Calculated properties

When orthorhombic LaCeIr₂Ga₆ in Amm2 is calculated with MACE-MPA-0 (machine-learned potential), the K0 is 79 GPa.

We ran AM05 on rhombohedral CaMgSe₂ in R-3m and found that its K0 is 57 GPa.

We ran DFT-PBEsol on orthorhombic KLi₂Bi in Pmmn and found that its K0 is 16 GPa.

When orthorhombic LaGdGa₂Al₆ in Amm2 is calculated with PET-OMat-S (machine-learned potential), the K0 is 71 GPa.

When orthorhombic PtPdCoNi in Imma is calculated with PET-OMat-S (machine-learned potential), the K0 is 176 GPa.

We ran SevenNet-l3i5 (machine-learned potential) on orthorhombic Rh₃NiGa₂ in Cmmm and found that its K0 is 201 GPa.

We ran DFT-PBEsol on hexagonal VCuSe₂ in P6₃mc and found that its K0 is 106 GPa.

We ran PET-OMat-S (machine-learned potential) on V2MoIr in Fm-3m and found that its K0 is 240 GPa.

We ran DFT-PBEsol on tetragonal LaNi₄Zn₂ in I4/mmm and found that its K0 is 131 GPa.

When tetragonal Zr₂AgGa in P4/mmm is calculated with hybrid DFT (HSE06), the K0 is 112 GPa.

When TaPd6Sn in P4/mmm is calculated with hybrid DFT (HSE06), the K0 is 187 GPa.

When cubic HfPtZn₂ in Fm-3m is calculated with DFT-PBEsol, the K0 is 169 GPa.

We ran DFT-PBEsol on cubic Ti₂TaSn in Fm-3m and found that its K0 is 150 GPa.

We ran DFT-PBEsol on ZrIrGe in P-62m and found that its K0 is 211 GPa.

We ran DFT-PBEsol on MgCu2SiS2Se2 in Fmm2 and found that its K0 is 75 GPa.

When tetragonal Ni₃FeAl₄ in P4/mmm is calculated with DFT-PBEsol, the K0 is 178 GPa.